{"compound": "beta-Si3N4", "space_group": "P63/m, hexagonal", "system": "O interstitial defect (O_i), charge +1, spin 1/2, about C1 symmetry", "method": "HSE06", "total net spin on nitrogen atoms [electrons]": 0.76, "total net spin on oxygen atoms [electrons]": 0.22, "total net spin on silicon atoms [electrons]": 0.02}